| Formula | System | Theory | Remark | Result |
|---|---|---|---|---|
| P63mc phase of GaN incorporating 2.7×10²¹ Sc atoms per cm³ in place of 6.25% of its Ga atoms | periodic neutral impurities, r2SCAN lattice of the undoped host, spin-orbit coupling neglected | TASK on r2SCAN geometries | not checked against measurements | doping-induced valence band edge shift (aligned at the host cores) -0.099 eV; VBM spectral weight 91 %; Sc character of the VBM 1.0 %; CBM energy of the doped crystal relative to the pristine CBM, after alignment at the host cores 0.115 eV; remaining spectral weight at the bottom of the conduction band 96 %; percentage contribution of scandium to the conduction band minimum (CBM) 0.6 % |
| InSb (F-43m) with Be replacing 6.25% of the In atoms (9.0×10²⁰ cm⁻³) | periodically repeated neutral impurity, at the pure host's r2SCAN+rVV10 lattice constants, SOC not included | r²SCAN | not checked against measurements | doping-induced valence band edge shift (aligned at the host cores) 0.051 eV; VBM spectral weight 97 %; Be character of the VBM 0.7 %; CBM energy of the doped crystal relative to the pristine CBM, after alignment at the host cores 0.110 eV; remaining spectral weight at the bottom of the conduction band 99 %; percentage contribution of beryllium to the conduction band minimum (CBM) 2.0 % |
| AlP (F-43m) with Sn replacing 3.12% of the Al atoms (7.6×10²⁰ cm⁻³) | periodic neutral impurities, r2SCAN lattice of the undoped host, spin-orbit coupling neglected | r²SCAN | not checked against measurements | doping-induced valence band edge shift (aligned at the host cores) -0.041 eV; VBM spectral weight 99 %; Sn character of the VBM 0.8 %; CBM energy of the doped crystal relative to the pristine CBM, after alignment at the host cores -0.058 eV; remaining spectral weight at the bottom of the conduction band 99 %; percentage contribution of tin to the conduction band minimum (CBM) 5.1 % |
| rhombohedral InGaZnO4 (R3m) with V substituting for 11.1% of the Zn (1.4×10²¹ dopants per cm³) | Ga and Zn on separate crystal planes, periodically arranged neutral dopants, cell fixed to the undoped r2SCAN one, spin-orbit interaction omitted | LAK on r2SCAN geometries | not checked against measurements | doping-induced valence band edge shift (aligned at the host cores) -0.184 eV; VBM spectral weight 70 %; V character of the VBM 0.7 %; difference in valence band edge energy between spin channels (minority minus majority) 0.008 eV; CBM energy of the doped crystal relative to the pristine CBM, after alignment at the host cores 0.015 eV; remaining spectral weight at the bottom of the conduction band 99 % |
| crystalline GaAlAs2 (P-4m2) with 3.4×10²⁰ cm⁻³ of Se impurities at 1.56% As-site occupancy | chemically ordered alloy, periodic neutral impurities, r2SCAN lattice of the undoped host, spin-orbit coupling neglected | r²SCAN | not checked against measurements | doping-induced valence band edge shift (aligned at the host cores) -0.031 eV; VBM spectral weight 98 %; Se character of the VBM 0.5 %; CBM energy of the doped crystal relative to the pristine CBM, after alignment at the host cores -0.044 eV; remaining spectral weight at the bottom of the conduction band 97 %; percentage contribution of selenium to the conduction band minimum (CBM) 1.6 % |
| diamond (Fd-3m) with Ge on 0.781% of the C sites (1.4×10²¹ cm⁻³) | periodic array of neutral dopants, at the undoped r2SCAN lattice, no spin-orbit coupling | LAK on r2SCAN geometries | not checked against measurements | doping-induced valence band edge shift (aligned at the host cores) 0.140 eV; VBM spectral weight 90 %; Ge character of the VBM 4.5 %; CBM energy of the doped crystal relative to the pristine CBM, after alignment at the host cores -0.008 eV; remaining spectral weight at the bottom of the conduction band 98 %; percentage contribution of germanium to the conduction band minimum (CBM) 2.2 % |
| InGaZnO4 (R3m) with B on 11.1% of the Zn sites (1.4×10²¹ cm⁻³) | crystal with Ga and Zn in separate layers, periodic array of neutral dopants, at the undoped r2SCAN lattice, site symmetry m, no spin-orbit coupling | TASK on r2SCAN geometries | not checked against measurements; another form is close in energy, and other methods may prefer it | doping-induced valence band edge shift (aligned at the host cores) -0.107 eV; VBM spectral weight 68 %; B character of the VBM 0.0 %; CBM energy of the doped crystal relative to the pristine CBM, after alignment at the host cores -0.138 eV; remaining spectral weight at the bottom of the conduction band 97 %; percentage contribution of boron to the conduction band minimum (CBM) 0.7 % |
| Zn2SnO4 (P4122), with 12.5% of Zn replaced by Zr (3.1 × 10^21 cm^-3) | periodically repeated neutral dopants, site with 4 O neighbors and point symmetry 1, r2SCAN lattice constants of the pristine host, no SOC | TASK on r2SCAN geometries | not checked against measurements; the host is distorted throughout the cell; another form is close in energy, and other methods may prefer it | doping-induced valence band edge shift (aligned at the host cores) -0.072 eV; VBM spectral weight 71 %; Zr character of the VBM 0.2 % |